Simulation summary

TiW₄ (space group I4/m)
functional: DFT-r2SCAN
lattice constant a: 7.085 Å
c-axis length: 3.155 Å
mass density: 16.42 g cm⁻³
average nearest-neighbour interatomic distance: 2.727 Å
minimum interatomic distance: 2.718 Å

PdNiGe2 (space group P21/m), Ga substituting for Ge (8-fold site), 25% Ga
functional: DFT-r2SCAN
lattice constant a: 5.626 Å
cell length b: 3.390 Å
c-axis length: 6.136 Å
⟨d⟩ from the doped site to its 8 NNs: 2.586 Å
volume change per atom: -0.811 %

FeCo₄ (space group P-3m1), Fe-site Ru (Ru_Fe), Ru doping level: 25%
functional: DFT-r2SCAN
lattice constant a: 2.501 Å
c-axis length: 20.50 Å
⟨d⟩ from the doped site to its 12 NNs: 2.551 Å
volume change per atom: 1.236 %

Mn₄RuCo₃ (space group Pmmm), Co-site Cu (Cu_Co) (site 1 of 2), site fraction 1/12
functional: DFT-r2SCAN
lattice constant a: 2.881 Å
cell length b: 4.119 Å
c-axis length: 8.213 Å
⟨d⟩ from the doped site to its 8 NNs: 2.534 Å
volume change per atom: 1.370 %

RbSr₂O₆I (space group R-3), I-site Br (Br_I), site fraction 1/4
functional: DFT-r2SCAN
lattice constant a: 6.266 Å
c-axis length: 14.28 Å
⟨d⟩ from the doped site to its 6 NNs: 1.802 Å
volume change per atom: -2.029 %

Ga₇Al₃ (space group C2/m)
functional: DFT-r2SCAN
lattice constant a: 15.25 Å
cell length b: 3.946 Å
c-axis length: 5.859 Å
mass density: 5.555 g cm⁻³
average nearest-neighbour interatomic distance: 2.801 Å
β (conventional cell): 105.2 °

Pt₃NiCuAl₃ (space group R3), Ni-site Pd (Pd_Ni), site fraction 1/4
functional: DFT-r2SCAN
lattice constant a: 6.771 Å
c-axis length: 8.433 Å
⟨d⟩ from the doped site to its 13 NNs: 2.780 Å
volume change per atom: 0.887 %

CaAlSi (space group I4₁md)
functional: DFT-r2SCAN
lattice constant a: 4.246 Å
c-axis length: 14.64 Å
mass density: 2.394 g cm⁻³
average nearest-neighbour interatomic distance: 2.695 Å
minimum interatomic distance: 2.424 Å

γ-tellurium dioxide (space group P2₁2₁2₁), O-site P (P_O) (next to 1 Te), site fraction 1/16
functional: DFT-HSE06
lattice constant a: 4.547 Å
cell length b: 5.046 Å
c-axis length: 9.092 Å
⟨d_NN⟩ at the dopant site: 2.446 Å
volume change per atom: 5.624 %

InAl₃As₄ (space group P3m1)
functional: DFT-HSE06
lattice constant a: 4.078 Å
c-axis length: 13.42 Å
mass density: 4.255 g cm⁻³
average nearest-neighbour interatomic distance: 2.479 Å
minimum interatomic distance: 2.452 Å

PtPdNi₂ (space group Cm)
functional: DFT-r2SCAN
lattice constant a: 4.659 Å
cell length b: 2.690 Å
c-axis length: 8.588 Å

SnPtS₃Se (space group Cm)
functional: r2SCAN+D3(BJ)
lattice constant a: 13.16 Å
cell length b: 3.634 Å
c-axis length: 6.287 Å

CsLaMnCl6 (space group P312)
functional: DFT-r2SCAN
lattice constant a: 7.001 Å
c-axis length: 7.669 Å

YHfCu₄ (space group P4/mmm)
functional: DFT-r2SCAN
lattice constant a: 3.348 Å
c-axis length: 8.607 Å

platinum sesquisulfide (space group R-3m)
functional: r2SCAN+D3(BJ)
lattice constant a: 3.572 Å
c-axis length: 48.52 Å

CdHg₄S₅ (space group Cm)
functional: DFT-HSE06
lattice constant a: 13.87 Å
cell length b: 4.186 Å
c-axis length: 10.24 Å
mass density: 6.900 g cm⁻³
average nearest-neighbour interatomic distance: 2.558 Å
β (conventional cell): 119.5 °

La₂Fe₂GeSi (space group P4mm)
functional: DFT-r2SCAN
lattice constant a: 4.136 Å
c-axis length: 7.130 Å

kesterite CZTSe, Sn-site B (B_Sn), site fraction 1/4
functional: DFT-r2SCAN
lattice constant a: 5.606 Å
c-axis length: 11.22 Å
⟨d⟩ from the doped site to its 4 NNs: 2.127 Å
volume change per atom: -4.619 %

Sr₈Rh₅ (space group Pm-3m)
functional: DFT-r2SCAN
lattice constant a: 7.260 Å

NbW₄S₅Se₅, Se-site As (As_Se) (site 1 of 5) in a sheet, site fraction 1/10
functional: DFT-r2SCAN
lattice constant a: 3.283 Å
cell length b: 28.52 Å
geometric thickness (center to center of the outermost atoms): 3.641 Å
⟨d⟩ from the doped site to its 3 NNs: 2.550 Å
areal strain based on area per atom: 0.025 %

Ti₄Pd₅Zn (space group P4/mmm)
functional: DFT-r2SCAN
lattice constant a: 2.831 Å
c-axis length: 18.75 Å

Au (space group Fm-3m), Ge substituting for Au, 1 in 27
functional: DFT-r2SCAN
lattice constant a: 4.126 Å
⟨d⟩ from the doped site to its 12 NNs: 2.908 Å
volume change per atom: 0.001 %

MgHgSn₂P₄ (space group I-4), Sn-site Bi (Bi_Sn) (site 2 of 2), site fraction 1/8
functional: DFT-r2SCAN
lattice constant a: 5.934 Å
c-axis length: 11.62 Å
⟨d⟩ from the doped site to its 4 NNs: 2.686 Å
volume change per atom: 1.455 %

SrIrBN (space group P4/nmm), N-site O (O_N), site fraction 1/8
functional: DFT-r2SCAN
lattice constant a: 3.783 Å
c-axis length: 7.991 Å
⟨d_NN⟩ at the dopant site: 1.419 Å
volume change per atom: -0.287 %